Calculated properties

anatase-phase TiO2 in which 1 Ba and 2 Ta replace Ti atoms in a cell of 8 formula units, lowest-energy config. found, stress σ = 0, s.g. P2, ideal anatase axes a ≤ b / PBEsol (remark: not checked against measurements; includes local shifts around the defects) / mean polar displacement of Ti along a 0.014 Å / mean polar displacement of Ti along b 0.014 Å / mean polar displacement of Ti along c 0.000 Å / ionic polarization from formal charges 5.6 μC/cm²
SrTiO3 perovskite (1 Zn_Ti + 1 O vacancy per 8 f.u.), most stable configuration found, stress-free, Pm symmetry, pseudocubic setting (a ≤ b ≤ c) / LDA (remark: not checked against measurements; omits the quantum motion that keeps real SrTiO3 non-polar; includes local shifts around the defects) / mean polar displacement of Ti along a 0.025 Å / mean polar displacement of Ti along b 0.019 Å / mean polar displacement of Ti along c 0.000 Å
perovskite cell of 8 SrTiO3 units with co-substitution of 3 Sr by Y and 3 Ti by Al, one SQS supercell relaxed to zero stress, P1 symmetry, pseudocubic a ≤ b ≤ c / PBEsol (remark: not checked against measurements; omits the quantum motion that keeps real SrTiO3 non-polar; includes local shifts around the defects) / mean polar displacement of Ti along a 0.004 Å / mean polar displacement of Ti along b 0.032 Å / mean polar displacement of Ti along c 0.029 Å
perovskite SrTiO3:Ba (1 Ba_Sr per 4 f.u.), Pm phase, (001) thin film with 0% in-plane biaxial strain, axes apc ≤ bpc / PBEsol (remark: not checked against measurements; for one orientation of the dopants; omits the quantum motion that keeps real SrTiO3 non-polar; includes local shifts around the defects) / mean polar displacement of Ti along a 0.064 Å / mean polar displacement of Ti along b 0.064 Å / mean polar displacement of Ti along c 0.059 Å
Ge-alloyed anatase TiO2 with 5 Ge on the Ti sublattice per 8 formula units, single SQS, zero stress, space group P2, ideal anatase axes with a ≤ b / PBEsol (remark: not checked against measurements; includes local shifts around the defects) / mean polar displacement of Ti along a 0.002 Å / mean polar displacement of Ti along b 0.002 Å / mean polar displacement of Ti along c 0.000 Å / ionic polarization from formal charges 0.0 μC/cm²
Sr3Ti2O7:Ca (Ruddlesden-Popper structure, 4 Ca in place of Sr per 2 f.u.), lowest arrangement found, stress-free, space group Cmc21, the ideal Ruddlesden-Popper cell's axes a ≤ b / PBEsol (remark: not checked against measurements; includes local shifts around the defects) / mean polar displacement of Ti along a 0.062 Å / mean polar displacement of Ti along b 0.062 Å / mean polar displacement of Ti along c 0.000 Å
a (001) superlattice of perovskite SrTiO3 and BaTiO3, 3 and 1 cation planes in turn, stress-free, space group Pc, pseudocubic axes a ≤ b / PBEsol (remark: not checked against measurements; omits the quantum motion that keeps real SrTiO3 non-polar) / mean polar displacement of Ti along a 0.065 Å / mean polar displacement of Ti along b 0.065 Å / mean polar displacement of Ti along c 0.064 Å
perovskite cell of 8 SrTiO3 units with co-substitution of 1 Ti by In and 1 O by F, lowest-energy configuration found, zero stress, space group P1, pseudocubic axes with a ≤ b ≤ c / r2SCAN+rVV10 (remark: not checked against measurements; omits the quantum motion that keeps real SrTiO3 non-polar; includes local shifts around the defects) / mean polar displacement of Ti along a 0.055 Å / mean polar displacement of Ti along b 0.041 Å / mean polar displacement of Ti along c 0.058 Å
rutile-phase TiO2, (110) film clamped to the lattice of IrO2, space group Cmm2, the ideal rutile cell's axes a ≤ b / PBEsol (remark: not checked against measurements; undoped rutile TiO2 comes out much too soft) / mean polar displacement of Ti along a 0.000 Å / mean polar displacement of Ti along b 0.000 Å / mean polar displacement of Ti along c 0.230 Å
rutile TiO2 supercell (16 formula units) containing 1 oxygen vacancy and 2 Sc substituting for Ti, most stable ordering identified (P1), optimized at zero stress, undistorted rutile axes labeled so that a ≤ b / PBEsol (remark: not checked against measurements; the rutile cell can't hold a distortion that may lower it; undoped rutile TiO2 comes out much too soft; includes local shifts around the defects) / mean polar displacement of Ti along a 0.041 Å / mean polar displacement of Ti along b 0.041 Å / mean polar displacement of Ti along c 0.013 Å
rutile TiO2 supercell (8 formula units) containing 1 oxygen vacancy and 2 Al substituting for Ti, most stable configuration found, (101)-oriented film at 50% of the strain needed to lattice-match MoO2, P1 symmetry, axes of the ideal rutile cell / r2SCAN+rVV10 (remark: not checked against measurements; undoped rutile TiO2 comes out much too soft; includes local shifts around the defects) / mean polar displacement of Ti along a 0.056 Å / mean polar displacement of Ti along b 0.057 Å / mean polar displacement of Ti along c 0.042 Å
8-formula-unit anatase TiO2 cell containing 1 In_Ti and 1 Cl_O, lowest-energy config. found, stress σ = 0, s.g. P1, ideal anatase axes a ≤ b / LDA (remark: not checked against measurements; functionals give different forms of the anatase cell; functionals disagree on how polar it is; one mode may be slightly unstable; includes local shifts around the defects) / mean polar displacement of Ti along a 0.061 Å / mean polar displacement of Ti along b 0.039 Å / mean polar displacement of Ti along c 0.009 Å
perovskite cell of 8 SrTiO3 units with co-substitution of 1 Ti by Al and 1 O by F, lowest-energy configuration found, zero stress, space group P1, pseudocubic axes with a ≤ b ≤ c / PBEsol (remark: not checked against measurements; its symmetry isn't settled; omits the quantum motion that keeps real SrTiO3 non-polar; includes local shifts around the defects) / mean polar displacement of Ti along a 0.007 Å / mean polar displacement of Ti along b 0.008 Å / mean polar displacement of Ti along c 0.087 Å
anatase TiO2 with 1 Be for Ti and 2 Ta for Ti in 16 formula units, lowest arrangement found, stress-free, space group P1, the ideal anatase cell's axes a ≤ b / PBEsol (remark: not checked against measurements; includes local shifts around the defects) / mean polar displacement of Ti along a 0.012 Å / mean polar displacement of Ti along b 0.001 Å / mean polar displacement of Ti along c 0.009 Å
rutile-phase TiO2 containing 1 Bi in place of Ti and 1 F in place of O per 8 formula units, most stable configuration found, cell and ions fully relaxed, Cm symmetry, ideal rutile axes (a ≤ b) / LDA (remark: not checked against measurements; undoped rutile TiO2 comes out much too soft; includes local shifts around the defects) / mean polar displacement of Ti along a 0.017 Å / mean polar displacement of Ti along b 0.017 Å / mean polar displacement of Ti along c 0.002 Å / ionic polarization from formal charges 2.7 μC/cm²
anatase TiO2 with 2 Y for Ti and 1 O vacancy in 16 formula units, lowest arrangement found, stress-free, space group P1, the ideal anatase cell's axes a ≤ b / PBEsol (remark: not checked against measurements; the anatase cell is probably only metastable; functionals disagree on whether it's polar; includes local shifts around the defects) / mean polar displacement of Ti along a 0.008 Å / mean polar displacement of Ti along b 0.009 Å / mean polar displacement of Ti along c 0.011 Å